First-principles data

- Ti₇S₁₂ in P1̄, No. 2: r2SCAN meta-GGA E_f -1.57 eV/atom
- YNiGa₂ in Cmcm, No. 63: r2SCAN meta-GGA B0 100 GPa
- AuPO4 in C2/c, (111) surface: r2SCAN meta-GGA E_surf 0.93 J m⁻²
- CaMgGeO₄ in Pnma, No. 62: r2SCAN+rVV10 E_f -2.73 eV/atom
- Ti₂Rh₅Al in Pbam, No. 55: r2SCAN meta-GGA ρ0λ 17.9 10⁻¹⁶ Ω m², resistivity times electron mean free path along the axis where the product is smallest 13.6 10⁻¹⁶ Ω m², ρλ along the worst axis 36.7 10⁻¹⁶ Ω m², transport spin polarisation Pt (negative for minority spin) 0.00 %
- ordered Hf₀.₈₇₅Zr₀.₁₂₅O₂ in I4̄m2, No. 119: HSE06 hybrid DFT calculated band gap including spin-orbit coupling 6.23 eV
- TmFe3Si2 in P6/mmm, (11-21) surface: r2SCAN meta-GGA E_surf 2.03 J m⁻²
- TmPt₂Si (110) surface in Pnma, No. 62: r2SCAN meta-GGA E_surf 1.54 J m⁻²
- pyrite-type RhTe₂ (100) surface: DFT (PBEsol) E_vac − EF 4.55 eV
- hydrohalite (NaCl·2H₂O): HSE06 hybrid DFT calculated minimum vertical gap between the valence and conduction bands 6.66 eV
- CuBe₂AlTe₄ in I4̄2m, No. 121, neutral Cu vacancy (V_Cu): r2SCAN+rVV10 vacancy-induced change in total magnetic moment 0.00 μB
- Hf3ZrC2 in R-3m: r2SCAN meta-GGA ρ_calc 10.88 g/cm3, E_compound − E_competing phases 45 meV atom⁻¹, cohesion energy 7.44 eV/atom, density of states at the Fermi energy 0.56 per eV per atom